When BaSr5Si2O10 [Fmm2] (-3.6% biaxial strain in the (001) plane) is calculated with rigid-ion Morse (force field), the volume is 14.7 Å³/atom.